Simulation summary

We ran SevenNet-0 (machine-learned potential) on neutral antisite Sr on the Sn sublattice (SrSn) (site 3 of 3) in hexagonal Nb6Sn6Sr (space group P6/mmm, No. 191) (26-atom simulation cell, with respect to the elemental phases) and found that its formation enthalpy is 1.40 eV.
When a neutral H interstitial defect (H_i) in tetragonal In3Mg12Rh (space group P4/mmm, No. 123) (32-atom simulation cell, with respect to the elemental phases) is calculated with r²SCAN, the formation enthalpy is 0.03 eV.
When a neutral Ag vacancy in AgCu4In (space group F-43m) (24-atom cell, from the pure elements) is calculated with HSE (remark: doubtful: it includes the strain energy of another functional's geometry), the formation enthalpy is 0.90 eV.
When a neutral Zr self-interstitial (Zr_i) in hexagonal In2MnZr6 (space group P-62m, No. 189) (27-atom simulation cell, with respect to the elemental phases) is calculated with r2SCAN+rVV10, the formation enthalpy is 3.10 eV.
When a neutral Au self-interstitial (Au_i) in tetragonal AuSbSr2 (space group P4/mmm, No. 123) (32-atom simulation cell, with respect to the elemental phases) is calculated with MACE-MPA-0 (machine-learned potential), the formation enthalpy is 0.15 eV.
We ran HSE on a neutral N vacancy (site 2 of 4) in Hf3Zr2CN4 (space group R3m) (30-atom cell, from the pure elements) (remark: doubtful: it includes the strain energy of another functional's geometry) and found that its formation enthalpy is 3.20 eV.
We ran r2SCAN+SOC on a neutral Pt vacancy (next to 10 Cu and 2 Pt) in Pt3Cu7 (space group P-1) (30-atom cell, Pt-rich) (remark: doubtful: it includes the strain energy of another functional's geometry) and found that its formation enthalpy is 1.60 eV.
When a neutral Te-site vacancy (VTe) (site 2 of 2) in monoclinic In5Te6 (space group C2/m, No. 12) (33-atom simulation cell, In-rich chemical potentials) is calculated with vdW-DF2 (remark: doubtful: it includes the strain energy of another functional's geometry), the formation enthalpy is 0.10 eV.